Relaxed structures from a DFT study of a free-standing 1.09 nm diameter [0001] nanowire of Cu2Al3 (P-3m1); 32 atoms per repeat

They can include metastable forms, forms that only their symmetry keeps from distorting, and reference structures, such as a clean host or a free molecule. Many lattices were held, and may come from another functional.

A wire (19 Al and 13 Cu atoms), relaxed in PBEsol:
32
Lattice="4.9895 0 0 0 20.5 0 0 -10.25 17.7535" pbc="T F F"
Al 1.775 5.125 4.338
Cu 4.263 5.125 4.303
Al 3.24 3.043 5.321
Al 3.24 7.208 5.321
Cu 0.723 3.082 5.357
Cu 0.723 7.168 5.357
Al 0.096 1.012 6.502
Al 4.951 5.125 6.546
Al 0.096 9.238 6.502
Al 1.758 3.06 7.684
Cu 4.227 3.131 7.726
Cu 4.226 7.119 7.726
Al 1.758 7.19 7.684
Al 3.24 1.004 8.851
Cu 0.723 1.056 8.867
Cu 0.716 5.125 8.877
Al 3.177 5.125 8.877
Cu 0.723 9.195 8.868
Al 3.24 9.246 8.851
Al 4.951 3.106 10.042
Al 4.951 7.144 10.043
Al 1.776 1.194 11.146
Al 1.775 9.055 11.146
Cu 4.263 1.164 11.164
Cu 4.226 5.125 11.179
Cu 4.263 9.086 11.163
Al 1.758 5.125 11.261
Cu 0.723 3.098 12.406
Cu 0.723 7.152 12.406
Al 3.24 3.086 12.458
Al 3.24 7.164 12.458
Al 0.096 5.125 13.626

A wire (19 Al and 13 Cu atoms), relaxed in r2SCAN:
32
Lattice="4.9895 0 0 0 20.5 0 0 -10.25 17.7535" pbc="T F F"
Al 1.771 5.125 4.338
Cu 4.258 5.126 4.307
Al 3.243 3.05 5.321
Al 3.243 7.2 5.321
Cu 0.729 3.076 5.362
Cu 0.729 7.173 5.361
Al 0.096 1.02 6.507
Al 4.948 5.125 6.546
Al 0.096 9.23 6.507
Al 1.754 3.057 7.683
Cu 4.219 3.13 7.725
Cu 4.219 7.12 7.725
Al 1.754 7.193 7.683
Al 3.243 1.008 8.858
Cu 0.729 1.057 8.861
Cu 0.726 5.125 8.877
Al 3.184 5.125 8.877
Cu 0.729 9.193 8.861
Al 3.243 9.242 8.858
Al 4.948 3.106 10.042
Al 4.948 7.144 10.042
Al 1.771 1.194 11.146
Al 1.771 9.055 11.146
Cu 4.258 1.166 11.162
Cu 4.219 5.125 11.18
Cu 4.258 9.084 11.16
Al 1.754 5.125 11.265
Cu 0.729 3.105 12.408
Cu 0.729 7.145 12.409
Al 3.243 3.083 12.451
Al 3.243 7.167 12.451
Al 0.096 5.125 13.617
